{"compound": "Mg3RhCu2", "space_group": "P4/mmm, #123", "system": "(110) surface plane, 6.6 Å slab", "method": "HISS", "remark": "doubtful: it includes the strain energy of another functional's geometry", "surface formation energy [J m-2]": 1.24}
{"compound": "HfZr3Ti4As4", "space_group": "Amm2, #38", "method": "PBEsol", "electronic density of states near the Fermi level (within about 0.4 eV) [states/eV per atom]": 0.588, "Hill-averaged shear modulus G_H [GPa]": 76.72, "E_Hill [GPa]": 196.7, "highest Γ-point phonon frequency of the simulation cell [cm⁻¹]": 355.5, "E_mix (ref. ZrTiAs and HfTiAs, both I4/mmm) [meV per atom]": 0.359, "VRH Poisson's ratio": 0.282}
{"compound": "W2N3", "space_group": "P63/mmc", "system": "sheet, 3 layers", "method": "HSE06+D3(BJ)", "vacuum work function [eV]": 7.45}
{"compound": "Sr6ZnBi2", "space_group": "P-62m, #189", "method": "PBEsol", "cell volume per atom [A^3/atom]": 37.2}
{"compound": "Mn4FeNi5", "space_group": "C2/m, #12", "system": "(110) surface plane, 7.7 Å slab", "method": "HSE06", "electronic density of states near the Fermi level (within about 0.2 eV) [states/eV per atom]": 0.144, "spin polarisation in the vicinity of the Fermi level [%]": 61.98, "largest single-site spin moment (m_max) [μ_B]": 4.204}
{"compound": "Nb3Te4", "space_group": "P63/m, #176", "system": "substitutional Sc on the Nb site, dopant: Sc, 16.7%", "method": "HSE06", "electronic density of states near the Fermi level (within about 0.4 eV) [states/eV per atom]": 0.301}
{"compound": "B2NP", "space_group": "P-4m2, #115", "system": "(100) surface plane, 7.2 Å slab", "method": "r²SCAN", "electron affinity (EA) [eV]": 4.68}
{"compound": "Rb2NiBr5", "space_group": "I4mm", "system": "(100) surface, 18.6 Å film", "method": "HSE06", "average nearest-neighbor distance [Å]": 2.689, "slab thickness d between the centres of the outermost atoms [Å]": 18.32, "minimum atomic pair distance r_min [Å]": 2.366}
{"compound": "Ni6Co4CuAl", "space_group": "Imm2, #44", "method": "MACE-MPA-0 (machine-learned potential)", "formation energy from the elements [eV per atom]": -0.08}
{"compound": "W3Al8", "space_group": "C2/m, #12", "system": "(100) surface plane, 4.5 Å slab", "method": "PBEsol", "vacuum work function [eV]": 4.14}
{"compound": "MgAgInSe3", "space_group": "Cm, #8", "system": "(010) surface plane, 8.5 Å slab", "method": "LAK", "electron affinity (EA) [eV]": 3.96}
{"compound": "Ga4N2PAs", "space_group": "Cm", "method": "r²SCAN", "lattice parameter along the a axis [Å]": 13.34, "lattice constant b [Å]": 3.540, "unit-cell edge length c [Å]": 6.163, "D_calc [g/cm^3]": 5.311, "average nearest-neighbor distance [Å]": 2.078, "lattice angle β of the conventional cell [deg]": 117.5}